First-principles data

TiVW in #74, on the lattice of ZrVW
functional: PBE
⟨dNN⟩: 2.800 Å
average nearest-neighbor distance at the 16-coordinate Ti site: 3.147 Å

YFe4Al8 in I4/mmm, +1.6% biaxial strain in the (001) plane, other dimensions held
functional: PBEsol
⟨dNN⟩: 2.583 Å
distance from aluminum to the closest atom in its first coordination shell: 2.530 Å
longest Al–neighbour distance in the first coordination sphere: 3.180 Å

SrZrPd₄Ga₄ in #99, -4.5% biaxial strain in the (001) plane, other dimensions held
functional: PBE
⟨dNN⟩: 2.561 Å
distance from strontium to the closest atom in its first coordination shell: 3.079 Å
longest Sr–neighbour distance in the first coordination sphere: 3.447 Å

GdAuIn in P-62m, +1.5% shear strain between [11-20] and [0001]
functional: PBE
⟨dNN⟩: 2.954 Å
distance from gold to the closest atom in its first coordination shell: 2.847 Å
longest Au–neighbour distance in the first coordination sphere: 3.166 Å